Task: estimate the PBEsol result for B1 N2 Sc1 in P-6m2 (remark: doubtful: the cell is unstable against strain in DFT).
Answer: stiffness matrix element C11 -2474 GPa, stiffness matrix element C12 2954 GPa, stiffness matrix element C13 110.9 GPa, stiffness matrix element C33 279.6 GPa and stiffness matrix element C44 116.1 GPa

Task: estimate the PET-MAD-S 1.6 (machine-learned potential) result for Al6 La1 in Pm-3m (remark: doubtful: the cell is unstable against strain in DFT).
Answer: stiffness matrix element C11 87.41 GPa, stiffness matrix element C12 16.58 GPa and stiffness matrix element C44 -28.68 GPa